First-principles data

[ωB97X-D3(BJ)] the gas-phase protolysis Nb(OH)2Cl3 + H2O → Nb(OH)3Cl2 + HCl: ΔSr(T = 298 K, P = 1 bar) = 6.1 J/(mol K), zero-point energy correction to the reaction enthalpy = -6.8 kJ/mol
[harmonic transition-state theory on rev-vdW-DF2] the reaction Ni(CH2CHCH2)(Cp)* → Ni(Cp)* + CH2CHCH2* on Si-terminated NiSi2(111) precovered with 5.2 H per nm², 1.15 nm² cell (remark: this method missed its lab check on clean surfaces' barriers; the layer rearranges into a higher form than its reference, and a lower one may exist; DFT didn't follow the whole path; may be too fast, as any rise to the separated fragments isn't counted): log₁₀ of the forward rate constant kf (s⁻¹) at 200 °C = 8.5, log₁₀ of the forward rate constant kf (s⁻¹) at 300 °C = 9.5, log₁₀ of the forward rate constant kf (s⁻¹) at 400 °C = 10.2, log10(sr) at 300 °C, with sr the reactive sticking coefficient without blocking by the layer = 0.0
[r²SCAN+rVV10] O-covered InP(110) at a coverage of 2.0 O atoms/nm², starting from the clean surface, surface unit cell of 1.47 nm² (remark: a rebuilt layer, which a real surface needn't reach): broken backbonds per supercell = 3
[r²SCAN ΔSCF on HSE06 geometries] Al2O3 on In-terminated InP(001), In atom (bonded to 1 O at 2.07 Å and 2 P at 2.46 to 2.55 Å; 0.0 Å from the defect's centre; 0.9 Å into the InP from the interface) at an In dangling bond (backed by two P and one O) (charge +1; 0.9 Å into the InP from the interface) in a stack (remark: atoms' shifts narrowly missed their lab check; one small model of the interface; includes a wider rearrangement of the stack): In 3d CLS vs. the mean BE in the defect-free InP interior = 0.97 eV
[HSE06 on r²SCAN geometries] amorphous In-Ga-Zn oxide (In:Ga:Zn = 5:1:6), Zn atom (bonded to 4 O; 3.24 Å from the defect) at an O vacancy (charge +2; the missing O was bonded to 2 In and 2 Zn; nearest metals Zn at 2.1 Å, In at 2.2 Å, In at 2.3 Å, Zn at 2.4 Å and Zn at 3.2 Å) (remark: such values missed their lab check; a learned potential made the glass): ⁶⁷Zn quadrupole coupling constant (C_Q) = 18.7 MHz
[r2SCAN] amorphous In-Ga-O with In:Ga = 1:1, In atom (bonded to 6 O; 3.10 Å from the defect) at an O vacancy holding two H (charge 0; as two H on metals; the missing O was bonded to 2 In and 1 Ga; nearest metals Ga at 1.7 Å, In at 2.2 Å, In at 2.2 Å, In at 3.6 Å and Ga at 3.7 Å) (remark: not checked against measurements; a learned potential made the glass; with the core hole its sign may differ): In 1s binding energy shift in the initial-state approximation, relative to the In mean in the pristine film = 0.19 eV, initial-state indium 1s core-electron binding energy minus that of the same atom without the defect = -0.03 eV
[r2SCAN] rutile SnO2 in P42/mnm, Hg on Sn's site, net spin 1 μB at charge -1 and 0 μB at charge -2 (remark: such energies were too low in their lab check): Franck-Condon photoionization energy for electron release from charge -2 = 0.85 eV, Eem for hole capture at q = -2 (vertical, if radiative) = 0.93 eV
[ωB97M-V//ωB97X-D3(BJ)] gas-phase dissociation P(NEtMe)2(OH)⁺ → P(NEtMe)(OH)⁺ + NEtMe (remark: not checked against measurements): 0 K dissociation energy = 1.66 eV
[HSE06] V_O–2H complex near the o-HfO2(100)/a-SiO2 interface, orthorhombic HfO2 side, distance to interface 1 = 0.7 Å (remark: one site in one model; a lower state of another sort isn't counted; the passivant doesn't stay bonded at the defect; its depth differs with its charge; not checked against measurements): binding energy (positive if bound) relative to 2 free H atoms (Fermi level at the VBM of orthorhombic HfO2) = 10.28 eV
[r2SCAN] Ru in P63/mmc, Mn-H pair (Mn on Ru's site and interstitial H), 96-site supercell, 1.91 Å apart, sharing 4 host neighbours, H beside 5 Ru (remark: the functionals find different magnetic states; this functional magnetizes the host in some of these cells, perhaps spuriously): local magnetic moment on Mn = 3.18 μB, local magnetic moment on H = 0.00 μB
[PBEsol] Bi grain-boundary diffusion in the Σ = 11 (113)[1-10] symmetric tilt GB of FCC Cu (remark: the same calculation in r2SCAN missed its lab check): migration energy of the Bi–vacancy pair on Cu sites along [1-10] = 1.31 eV, migration energy of the Bi–vacancy pair on Cu sites along [33-2] = 1.50 eV
[HSE06 on r²SCAN geometries] As-substituted InP (F-43m, 3.12% As occupancy on the P site, 6.1×10²⁰ cm⁻³), periodically arranged neutral impurities, cell dimensions from r2SCAN+rVV10 for the undoped crystal, no spin-orbit interaction (remark: not checked against measurements): number of itinerant carriers in the host bands per dopant = 0.00, theoretical bandgap of the undoped material = 1.393 eV, theoretical gap between occupied and unoccupied bands of the doped supercell at the sampled k-points = 1.376 eV
[LAK on r²SCAN+rVV10 geometries] Ti-doped 2H-MoTe2 (P63/mmc) with 4.17% of Mo sites substituted (5.4×10²⁰ cm⁻³), bulk, neutral dopants in a periodic supercell, pristine r2SCAN+rVV10 lattice constants, C2v site symmetry, SOC neglected (remark: not checked against measurements; another form is close in energy, and other methods may prefer it): energy of the K conduction-band valley above the conduction-band minimum (undoped host) = 0.172 eV, shift on doping of the K conduction valley relative to the conduction band minimum = 0.012 eV, depth of the valence valley at K below the valence band edge in the undoped host = 0.025 eV, change on doping in the depth of the valence valley at K below the valence band edge = -0.022 eV
[r2SCAN] amorphous Ga-Zn-O with Ga:Zn = 5:1, Ga atom (with a share of the trapped electrons; neighbours O at 1.86, 1.89 and 1.96 Å; nearest metal Ga at 2.49 Å; 1.52 Å from the defect) at an O vacancy (charge 0; the missing O was bonded to 3 Ga; nearest metals Ga at 1.5 Å, Ga at 1.7 Å, Ga at 2.4 Å, Ga at 3.1 Å and Ga at 3.4 Å) (remark: a learned potential made the glass): sphere-projected s population difference for the same atom (defective minus defect-free) = 0.07
[rev-vdW-DF2] reaction Rh(acac)(cod)* → Rh(acac)* + cod* on Rh(211), acac: acetylacetonate, cod: 1,5-cyclooctadiene (remark: this method missed its lab check; the barrier may be too low, as DFT didn't follow the whole path; the barrier may be far too high, as the path may not begin at the reactant's lowest pose; DFT didn't follow the whole path): transition-state energy relative to the adsorbed reactant = 0.58 eV, apparent activation energy relative to the gas-phase reactant = -2.93 eV
[ωB97M-V/SMD//B3LYP-D4] Ti-N bond-breaking reaction in wet etching of an oxidized titanium nitride surface (modeled as the cluster TiF3-NH2) by aqueous H3PO4, 3 additional explicit water molecules, 1 M etchant, pathway in which the metal first binds the incoming group (remark: this method missed its lab check; includes the metal's uptake of water; the metal may hold too few waters): electronic energy of the product complex relative to the isolated reactants = -220.7 kJ/mol
[HISS] wurtzite AlN in P63mc, Sr on Al's site, net spin 3 μB at charge +2 and 2 μB at charge +1, in a metastable form at charge +1 (remark: the spin is unsure; such values missed their lab check): relaxation energy in charge state +2, from the equilibrium geometry of charge state +1 = 0.90 eV, SHR in charge state +2, from the geometry of charge state +1 = 19, energy of the effective phonon mode at charge +2, 1D configuration coordinate for the +2/+1 transition = 40 meV, relaxation energy in charge state +1, from the equilibrium geometry of charge state +2 = 0.90 eV, SHR in charge state +1, from the geometry of charge state +2 = 18, energy of the effective phonon mode at charge +1, 1D configuration coordinate for the +2/+1 transition = 42 meV
[rev-vdW-DF2] adsorbed Al(C2H5)3 on a NiAl(110) surface terminated by aluminum and nickel and already carrying 2.4 acetylacetonate ligands per square nanometer, 1.64 nm² cell, acac: acetylacetonate: net QTAIM charge on the adsorbate = -0.02 e, ΔWF on adsorption = 0.87 eV, top harmonic vibrational frequency of the adsorbed species = 2978 cm^-1
[harmonic transition-state theory on rev-vdW-DF2] reaction Pt(CH3)3(Cp)* → Pt(CH3)3* + (Cp)* on Si-terminated PtSi(011) (axes b < a < c) precovered with 17.7 Pt per nm², 1.58 nm² surface supercell (remark: this method missed its lab check on clean surfaces' barriers; an adsorbed state may be short-lived; the barrier may be far too high, as the path may not begin at the reactant's lowest pose; the surface itself rearranges; may be too fast, as any rise to the separated fragments isn't counted): log₁₀ of the forward rate constant kf (s⁻¹) at 200 °C = 7.5, log₁₀ of the forward rate constant kf (s⁻¹) at 300 °C = 8.3, log₁₀ of the forward rate constant kf (s⁻¹) at 400 °C = 8.9
[r2SCAN] bare wurtzite ZnO(10-10), recoil ejection of O from the surface, kick along the outward normal to the O atom, which has 4 O-Zn bonds to the surface and lies 0.99 Å below the highest atom, 1.34 nm² cell at 0 K (remark: not checked against measurements): neutral O removal energy at frozen geometry = 6.89 eV
[r²SCAN+rVV10//rev-vdW-DF2] the reaction HN(CH3)2* → CH3NHCH2* + H* on Co/Si-terminated CoSi2(110) (remark: the same calculation in rev-vdW-DF2 missed its lab check): transition-state energy relative to the adsorbed reactant = 0.87 eV, apparent activation energy relative to the gas-phase reactant = -0.50 eV
[r²SCAN+rVV10 with HSE06 band edges + a hydrogenic model with r²SCAN's band mass] BiSbTe3 in No. 10, B interstitial defect, ordered alloy, at the chemical-potential limit that minimizes the defect formation energy, μ_B = 0 eV referenced to the element (remark: an unsure finite-size correction; a lower state may be missing; not checked against measurements): formation energy at the VBM for charge state 0 = 2.47 eV
[r²SCAN on r²SCAN+rVV10 geometries] clean (001)-oriented monoclinic HfO2 surface, surface Hf atom (bonded to 4 O, and to N of the adsorbate; 0.8 Å below the adsorbate-free surface's top heavy atom) beside intact adsorbed HfCp(NMe2)3, θ = 0.95 nm⁻² (remark: the surface is metastable, as it has a lower form; partly dissociated, with a bond stretched by over 18%; a bond of the surface opens): ground-state QTAIM charge of Hf = 2.54 e
[RPBE] C diffusion along the coincidence interface of Ru(0001) with β-Si3N4(0001), 25:3 coincidence cell, rotation angle 30°, Si3N4 strained by 2.6% and 2.6% (remark: the same calculation in r2SCAN missed its lab check; an idealized interface): Ea along [2-1-10], with any defect formation energy included = 1.50 eV, Ea along [01-10], with any defect formation energy included = 1.50 eV, activation energy difference relative to bulk diffusion, along the easiest direction = 0.11 eV, difference between grain-boundary and bulk activation energies plus segregation energy (lowest-barrier direction) = -1.06 eV
[HISS] V_O–N complex near the a-Hf0.5Zr0.5O2/a-SiO2 interface, a-Hf0.5Zr0.5O2 side of interface 1, d = 1.2 Å (remark: one site in one model; a metastable level in HSE06; the defect moves or rebonds away from this site; includes a wider rearrangement of the stack; an unsure charge correction; the same calculation in HSE06 missed its lab check): +4/+3 trap level above the valence band edge of amorphous Hf0.5Zr0.5O2 = 2.90 eV
[DD-r²SCAN] 3C-SiC in F-43m, Pt on Si's site, net spin 2 μB at charge 0 and 3 μB at charge -1 (remark: the spin is unsure; the carrier changes its orbital on the way; from an extrapolated curve; such barriers missed their lab check, and real ones can be far lower): classical hole trapping barrier from configuration-coordinate potential energy curves, defect charge -1 before capture = 2.32 eV
[r²SCAN + Kubo-Greenwood on PBEsol geometries] Co2Si in Pnma, antisite disorder, long-range order parameter 0.74, where 1 is ordered and 0 random, begun with parallel moments, atoms at rest, averaged over directions, two spin channels in parallel (remark: not checked against measurements; may be somewhat high, as the method gives the perfect crystal a resistivity too; spin mixing could raise it; the host has few or slow carriers, so it may be off severalfold; any ferromagnetism of this host is weak, and may not be real; this functional tends to overestimate metals' moments): ρ_res = 148 μΩ-cm
[r2SCAN] tungsten in No. 229, periodically ordered alloy containing 1 Ni_W per 16 W lattice sites, uncharged W15Ni ordered cell, symmetry Pm-3m, pulled along [100] under uniaxial stress: length of the most stretched W–W bond at 0% tensile strain = 3.139 Å, length of the most stretched W–W bond at 1% tensile strain = 3.172 Å, length of the most stretched W–W bond at 2.5% tensile strain = 3.222 Å, length of the most stretched W–W bond at 5% tensile strain = 3.306 Å, length of the most stretched W–W bond at 7.5% tensile strain = 3.393 Å, length of the most stretched W–W bond at 10% tensile strain = 3.481 Å
[r²SCAN on r²SCAN+rVV10 geometries] isolated slab of 6 cation layers cleaved from bulk Fm-3m fluorite CeO2 parallel to (100), 1 × (O → 2 F) per face per cell, cell area 29 Å² (remark: not checked against measurements): surface energy per unit area (mean of both faces, relative to the crystal and free HF and H2O at 0 K) = 0.20 J m-2, energy relative to the bulk cubic (fluorite, Fm-3m) phase and free HF and H2O at 0 K = 62.6 meV per cation, oxygen-to-fluorine substitution energy of the bare film per O replaced by 2 F (reactant HF, byproduct H2O, negative if favorable) = -2.701 eV, absolute vacuum-level difference between the two surfaces = 0.01 eV
[TASK] N on C's site with added H near the interface of nitrided SiO2 on the polar faces of 4H-SiC, 1.4 Å into 4H-SiC from interface 1, Si face (0001) of 4H-SiC against nitrided SiO2 (remark: one site in one model; shallow levels aren't counted; its depth differs with its charge): lowest-formation-energy charge state with the Fermi level at the valence band edge of 4H-SiC = 2 e, most stable charge state when EF lies at the CBM of 4H-SiC = -1 e
[r²SCAN+rVV10] hydroxylated bixbyite In2O3(111) surface with 3.4 bridging OH groups per nm², N atom (in C4H13N2OSn; bonded to 2 C and Sn; accepting an H bond from O) of the adsorbed product of the step O-Sn(NMe2)3* + H2O → O-Sn(NMe2)2(OH)* + HNMe2 (earlier: Sn(NMe2)4 binds at O-H and loses NMe2 as HNMe2), θ = 0.56 nm⁻² (remark: the product may have lower forms): r(N-C) = 1.47 Å, r(N-Sn) = 2.12 Å, H···A hydrogen-bond length (accepted from O) = 1.52 Å, height h above the top non-H atom of the adsorbate-free slab = 1.7 Å
[rev-vdW-DF2 on r²SCAN+rVV10 geometries] a-TiSi2O6, one CH4 molecule, lowest-energy site in one cell, centered 3.04 Å from the nearest atom of the pristine glass, shortest contact H–O 2.56 Å (remark: not checked against measurements; a learned potential made the glass): gas insertion energy E_ins (w.r.t. the free gas, negative for binding) = -0.27 eV